[HSE06] silver nickel vanadium selenide (AgNi2VSe4) [P-42m]: calculated E_gap = 1.20 eV
[HSE06] MgNi3(P2O7)2 [P21/c]: calculated minimum direct band gap = 5.34 eV
[r²SCAN+rVV10] strontium lanthanum antimonide (SrLa5Sb6) [C2/m]: second-order elastic constant C46 = 18.4 GPa
[r2SCAN] intermetallic V2CrPd9 [P4/mmm] (remark: metallic, and in good metals electrons carry most of the heat): Pugh's ratio B/G = 2.46, longitudinal elastic wave velocity (vl) = 5.06 km/s, transverse speed of sound = 2.60 km/s, Debye sound velocity vD = 2.91 km/s, Debye characteristic temperature = 354 K, minimum lattice contribution to the thermal conductivity = 0.95 W/(m K)
[r2SCAN] lithium yttrium neptunium sulfide (Li4YNp3S8) [R-3m]: effective hole mass parallel to the ab plane = 0.67 m₀, m*h,∥c = 22 m₀
[r2SCAN] K5Pb2F13 [C2/m]: nearest-neighbour bond length d(Pb–F) = 2.11 Å, nearest-neighbour bond length d(K–F) = 2.58 Å
[r2SCAN] intermetallic Pd5Pt3 [I-4m2]: avg. Bader charge (Pd) = 0.09 e, avg. Bader charge (Pt) = -0.16 e
[r2SCAN] Ni2Sb3As [Pm]: main component Vzz of the EFG tensor at As = 8.15 ×10²¹ V/m², η of the EFG at As = 0.42, abs(CQ) for As = 61.3 MHz, highest nuclear quadrupole resonance frequency of arsenic = 31.5 MHz
[r2SCAN] CsTl2IF2 [P21/m]: bandgap (r2SCAN, SOC not included) = 3.46 eV
[r²SCAN+rVV10] barium yttrium aluminum selenide (Ba2YAlSe5) [P-1]: volume per atom = 29.2 Å³ per atom
[r2SCAN] La12Co6Bi [Im-3]: abs(CQ) for Co = 44.7 MHz, highest nuclear quadrupole resonance frequency of cobalt = 9.58 MHz
[r2SCAN] intermetallic CaMgIn [Pnma]: nearest-neighbour bond length d(Mg–In) = 2.92 Å, nearest-neighbour bond length d(Ca–In) = 3.37 Å